{"compound": "HfNbN2", "space_group": "P-6m2", "system": "on the lattice of HfZrN2", "method": "PBEsol", "density of states within about 0.2 eV of the Fermi energy [states/eV per atom]": 0.471}
{"compound": "SnGeS2", "space_group": "Pmn2_1, #31", "method": "GW (G0W0@PBE)", "computed smallest valence-to-conduction band gap at the same k-point [eV]": 1.488}
{"compound": "TaPO", "space_group": "P21/c", "method": "r²SCAN", "formation energy per atom [eV per atom]": -1.5}
{"compound": "CoPd", "space_group": "R-3m, #166", "system": "at a pressure of 4.5 GPa", "method": "LDA", "total magnetic moment per atom [μB/atom]": 1.1, "observed": "CoPd (phase not stated) at ambient pressure: saturation moment per atom = 1.16 μB"}